Calculations on Ba2SrZr3O9 [Pmm2] with rigid-ion Morse (force field) (remark: doubtful) yield an arithmetic mean of the Voigt and Reuss shear moduli of 102.5 GPa, a VRH Young's modulus of 258.5 GPa, a Voigt-Reuss-Hill Poisson ratio ν_VRH of 0.262, a polycrystalline longitudinal elastic wave velocity vl of 7.336 km s⁻¹, an isotropic aggregate VS of 4.169 km s⁻¹ and a θD^el of 563.9 K.